Computed values

zinc-blende InP (F-43m), As on In's site, charge +1, spin 1/2, about Td symmetry, nucleus: In with 4 P at 2.56 to 2.57 Å, 6.5 Å from the atom with the most spin, mean of 12 alike / r2SCAN on HSE06 geometries (remark: the isotropic part lacks core polarization; in a test radical the isotropic part was over 25% off the all-electron value) / ¹¹⁵In isotropic hyperfine constant: 16.8 MHz / ¹¹⁵In anisotropic HF coupling A<sub>aniso</sub> (A∥ = A<sub>iso</sub> + 2A_aniso): 1.05 MHz
bixbyite indium oxide, pair made of nitrogen substituting for oxygen and nitrogen substituting for oxygen, charge +2, spin 1, about C2 symmetry, nucleus: In with 4 O at 2.10 to 2.14 Å and 2 N at 2.25 Å, 2.25 Å from the atom with the most spin / PBEsol on HSE06 geometries (remark: the isotropic part lacks core polarization) / ¹¹⁵In isotropic hyperfine constant: -79.0 MHz / ¹¹⁵In anisotropic HF coupling A<sub>aniso</sub> (A∥ = A<sub>iso</sub> + 2A_aniso): 10.1 MHz